We ran DFT-r2SCAN on O8Te3Zn2 (C2/c, #15) and found that its calculated least direct gap is 3.89 eV. We ran DFT-r2SCAN on Mn2TiSn (Fm-3m) and found that its largest atomic moment is 3.47 μB, its magnetisation is 0.92 T and its size of the spin polarisation at Fermi level is 37 %. When BaVCl3 (P21/m) is calculated with r2SCAN+U, the largest atomic moment is 2.66 μB, the magnetisation is 0.00 T and the lead of parallel spins over the best other order is -185 meV per magnetic atom. When PtS4SnTl2 (I4/mcm, #140) is calculated with r2SCAN+rVV10, the formation energy is -0.5 eV per atom. We ran DFT-r2SCAN on MnZn2As2 (P-3m1) and found that its largest atomic moment is 4.41 μB, its magnetisation is 0.00 T, its size of the spin polarisation at Fermi level is 0.0 % and its lead of parallel spins over the best other order is -31 meV per magnetic atom. We ran DFT-r2SCAN on BrClEu2F2 (P4mm, #99) and found that its density is 6.16 g/cm³, its energy above competing phases is 6 meV/atom and its cohesive energy is 4.84 eV/atom. We ran DFT-r2SCAN on CuMn2NP2Sr2 (Immm, #71) and found that its volume is 19 Å³ per atom. When Bi2OSe2 (P4/nmm) is calculated with vdW-DF-cx, the formation energy is -0.7 eV per atom. When O4Rb3Rh (I4/mmm, #139) is calculated with DFT-r2SCAN (remark: the magnetic order is undecided), the magnetic moment is 0.0 μB per atom. When Ba2HgTl3 (P3m1, #156) is calculated with DFT-r2SCAN, the density is 8.76 g/cm³, the energy above competing phases is 21 meV/atom, the cohesive energy is 2.31 eV/atom and the states at Fermi level is 0.75 per eV per atom. We ran G0W0 from r2SCAN on CsSe3YZn (Cmcm, #63) and found that its least direct gap by G0W0 from r2SCAN is 3.81 eV and its excess of the least direct gap over the band gap by G0W0 from r2SCAN is 0.02 eV. Experimentally, it has an optical gap of 2.29 eV (orthorhombic, (001) face). We ran r2SCAN+U+rVV10 on K2LiFeCl6 (P21/c) and found that its magnetic moment is 0.0 μB per atom. We ran DFT-r2SCAN on Li3Mn4O7 (R3, #146) and found that its gain of a non-collinear order over the lowest collinear one is 0.0 meV per magnetic atom, its gain of a non-collinear order with the crystal held is 0.0 meV per magnetic atom, its gain of a non-coplanar order over the lowest flat or collinear one is 0.0 meV per magnetic atom, its gain of the lowest order found, collinear or not, over the try's own is 19.0 meV per magnetic atom, its net moment per magnetic atom with spins free to turn is 0.00 μB and its magnetisation with spins free to turn is 0.00 T. When ScSeBr (Pmmn) is calculated with an optimally tuned hybrid with spin-orbit coupling, the calculated band gap is 2.9 eV. We ran DFT-r2SCAN on LiBF4 (lithium tetrafluoroborate) (R3, #146) and found that its bulk modulus is 8 GPa. We ran optB86b-vdW on Bi2HNO6 (Cm, #8) and found that its formation energy is -1.0 eV per atom. When FeOCl·2H2O (P21, #4) is calculated with DFT-PBE, the calculated band gap is 1.2 eV. We ran DFT-HSE06 on Cl2FSm (C2/c, #15) (remark: 4f levels left out) and found that its calculated band gap is 6.3 eV. We ran DFT-HSE06 on BeCMg (P63/mmc, #194) and found that its calculated least direct gap is 2.52 eV. We ran DFT-PBE on B2NiS2 (P-3m1, #164) and found that its formation energy is 0.1 eV per atom. When AgKTe4Y (P4/nmm, #129) is calculated with r2SCAN+rVV10, the density is 5.96 g/cm³, the energy above competing phases is 21 meV/atom, the cohesive energy is 3.58 eV/atom and the states at Fermi level is 0.25 per eV per atom. We ran DFT-r2SCAN on FeNiSi (Pnma) (no spin) and found that its formation energy is -0.2 eV per atom. We ran DFT-HSE06 on CdHfO3 (R3c) and found that its calculated band gap is 4.0 eV. We ran DD-RSH-CAM with spin-orbit coupling on ordered In0.5Al0.5P (P1, #1) and found that its calculated excess of the least direct gap over the band gap by DD-RSH-CAM is 0.01 eV.